At the DFT (LDA) level, the (110) cubic CeO surface (Fm-3m) (12.2 Å thick layer) shows a work function of 2.7 eV.

At the HISS level, the (110) half-Heusler YbPtSb surface (11.5 Å thick layer) shows a computed bandgap of 0.0 eV.

At the DFT-PBEsol level, tetragonal V12Zn3HgN2 (I4mm) shows a cell volume per atom of 12 Å³ per atom.

At the HSE12s level, the (100) orthorhombic RbCu2I3 surface (Pnma) (13.9 Å thick layer) shows an E_vac − E_VBM of 5.6 eV.

At the rVV10 level, a 2D sheet of CdI2-type CoBr2 (1 layer thick) shows a cleaving energy of 0.3 J m-2.

According to PBEsol+DMFT, a Cu(Ir) center (site 1 of 2) in orthorhombic NbWIr3Co3 (Amm2) (1 of 12 replaced) has a max. long-lived d moment (PM state) of 0.489 Bohr magnetons and a largest equal-time local magnetic moment of any d shell of 1.719 Bohr magnetons.

According to DFT-r2SCAN, the (11-20) hexagonal Sc4InAl surface (P-6m2) (4.9 Å thick layer) has a work function of 3.5 eV.

According to PET-OMat-S (machine-learned potential), monoclinic Ag2HfP2 (C2/m) has a cell volume per atom of 18 Å³ per atom.

According to DFT-r2SCAN, the (11-20) hexagonal FrZnAs surface (P-6m2) (8.5 Å thick layer) has a surface energy σ of 0.3 J m-2.

According to DFT-PBEsol, a neutral Pd vacancy (site 3 of 3) in Ba2LaPd4Sn3 (P-4m2) (30-atom cell, from the pure elements) has a formation energy of 1.5 eV.

At the DFT-PBEsol level, cubic PdBiS (P2_13) shows a density of states within about 0.4 eV of the Fermi energy of 0.415 states/eV per atom.

According to DFT (LDA), the (10-10) surface of ScV2B6 (P6/mmm) (18.1 Å film) has a work function of 5.8 eV.

At the EAM (force field) level, the (100) tetragonal TiPtAuCu surface (I-4m2) (5.8 Å thick layer) shows a surface energy σ of 1.6 J m-2.

At the mBEEF level, a W(Sc) center (12-fold site) in monoclinic Sc5Pd4Si6 (C2/m) (1 of 10 replaced) shows a density of states within about 0.4 eV of the Fermi energy of 0.383 states/eV per atom.

At the vdW-DF2 level, the (110) tetragonal Mg3Sc4Al surface (P4/mmm) (7.4 Å thick layer) shows a work function of 4.0 eV.

At the DFT (LDA) level, a P(Se) center (next to 4 Zn) in monoclinic MgZnSSe (Cm) (11.1% P substitution) (remark: doubtful) shows a net spin magnetic moment per cell of 0.000 Bohr magnetons and a max. atomic spin moment m_s of 0.000 Bohr magnetons.